Simulation summary

## Mg<sub>6</sub>InGa<sub>5</sub>(010) (space group C2/m, No. 12), 12.9 Å film
r2SCAN results
remark: doubtful
density of states within about 0.2 eV of the Fermi level: 0.355 states/eV per atom

## NaLiCuF<sub>6</sub> (space group P312, No. 149)
PBEsol results
density of states within about 0.2 eV of the Fermi level: 0.591 states/eV per atom
spin polarisation near the Fermi level: 99.97 %
largest spin moment on one atom: 0.509 μB

## In<sub>8</sub>TeS<sub>2</sub>Se<sub>5</sub>, 2D slab
r2SCAN results
remark: doubtful
ionization potential: 6.10 eV

## MgMnP (space group P4/nmm, No. 129), tin dopant on a magnesium site (Sn<sub>Mg</sub>), 1 in 8
r2SCAN+rVV10 results
substitution energy: 2.19 eV

## SnSi<sub>3</sub>CGe<sub>3</sub> (space group R3m, No. 160), indium dopant on a tin site (In<sub>Sn</sub>), 1 in 4
MS1 results
remark: doubtful: it includes the strain energy of another functional's geometry
substitution energy: 0.25 eV

## WRh, (110) surface slab, about 8 Å thick ({100} on the underlying cubic axes)
WC results
work function: 4.83 eV

## YAu<sub>3</sub>Ga<sub>2</sub> (space group C2/m, No. 12)
r2SCAN-L results
density of states within about 0.4 eV of the Fermi level: 0.351 states/eV per atom

## ordered ZrSb<sub>0.5</sub>P<sub>0.5</sub>(11-20) (space group P6<sub>3</sub>/mmc, No. 194), 5.7 Å film
r2SCAN results
surface energy: 1.54 J/m²

## Hf<sub>2</sub>GaAs<sub>3</sub> (space group P-4m2, No. 115), mercury dopant on a gallium site (Hg<sub>Ga</sub>), 1 in 8
PBEsol results
density of states within about 0.4 eV of the Fermi level: 0.343 states/eV per atom

## GaAl<sub>3</sub>AsSb<sub>3</sub> (space group P3m1, No. 156)
MACE-MPA-0 (machine-learned potential) results
remark: without LO-TO splitting
highest zone-center phonon frequency: 317 cm⁻¹

## ordered Rb<sub>0.5</sub>K<sub>0.5</sub>Cl (space group Fm-3m, No. 225), radium dopant on a rubidium site (Ra<sub>Rb</sub>), 1 in 8
HSE06 results
calculated widest gap near the Fermi level: 5.957 eV
calculated gap between filled and empty levels: 0.000 eV

## B19 VPt
PBEsol results
formation energy: -0.58 eV per atom

## Zr<sub>2</sub>Pd<sub>2</sub>Au(001) (space group Cmcm, No. 63), 9.7 Å film
HSE06 results
remark: doubtful: it includes the strain energy of another functional's geometry
surface energy: 1.53 J/m²

## Mg<sub>4</sub>CuGa (space group C2/c, No. 15), neutral antisite gallium on the magnesium sublattice (Ga<sub>Mg</sub>) (12-fold site), 24-atom cell
r2SCAN results
mean outward shift of the defect site's first shell of neighbours: -0.043 Å
largest shift of a host atom: 0.179 Å

## GaAlPSb (space group Cm), (010) surface, 8.2 Å film
HISS results
electron affinity: 3.60 eV

## ordered W<sub>1.5</sub>Mo<sub>1.5</sub>Al (space group R32, No. 155), neutral antisite aluminum on the molybdenum sublattice (Al<sub>Mo</sub>), 32-atom cell, from the pure elements
MACE-MPA-0 (machine-learned potential) results
formation energy: 0.79 eV

## BaSn<sub>2</sub>Te<sub>3</sub> (space group P-1, No. 2)
SG4 results
remark: doubtful
mean electron effective mass: 0.15 electron masses

## Hf<sub>3</sub>RhCu<sub>2</sub>Al<sub>3</sub> (space group P31m, No. 157), gallium dopant on an aluminum site (Ga<sub>Al</sub>), 1 in 9
PBEsol results
substitution energy: 0.02 eV

## ordered Si<sub>0.5</sub>Ge<sub>0.25</sub>Sn<sub>0.25</sub>(100) (space group P2/m, No. 10), 20.0 Å film, hydrogen-capped
LDA results
work function: 4.24 eV

## Sn<sub>2</sub>Si<sub>5</sub>CGe<sub>6</sub> (space group P1, No. 1), neutral antisite silicon on the tin sublattice (Si<sub>Sn</sub>) (site 2 of 2), 28-atom cell
B3PW91 results
remark: doubtful
calculated widest gap near the Fermi level: 0.299 eV
calculated gap between filled and empty levels: 0.299 eV

## InAs, hafnium dopant on an indium site (Hf<sub>In</sub>), 1 in 27
r2SCAN results
remark: doubtful
substitution energy: 0.19 eV

## Sn<sub>4</sub>GeSi<sub>7</sub> (space group Cm, No. 8)
LDA results
density of states within about 0.4 eV of the Fermi level: 0.088 states/eV per atom

## Ba<sub>2</sub>TiMnSe<sub>6</sub>, (10-10) surface slab, about 12 Å thick, with S for the outermost Se
HSE06 results
largest spin moment on one atom: 3.451 μB

## CoAu<sub>2</sub>CuSn<sub>4</sub>(11-20) (space group P3m1, No. 156), 8.2 Å film
HSE06 results
calculated band gap: 0.00 eV